Computed values

We ran LDA on cubic HfTiO₄ (F4̄3m, No. 216) (+1% biaxial strain in the (001) plane, other dimensions held) and found that its energy relative to the unstrained cell is 3.270 meV/atom and its mean in-plane stress, positive in tension is 1.970 GPa.
When Sc3InO6 (R3) (-1.2% uniaxial strain along [0001]) is calculated with PBE, the computed smallest direct gap is 3.815 eV.
When tetragonal HfO₂ (P4₂/nmc, No. 137) (+1% biaxial strain in the (001) plane) is calculated with rVV10, the energy relative to the unstrained cell is 3.709 meV/atom and the mean in-plane stress, positive in tension is 5.403 GPa.
We ran PBEsol+D3 on trigonal ZnBaSe₂ (P3m1, No. 156) and found that its computed smallest direct gap is 1.302 eV.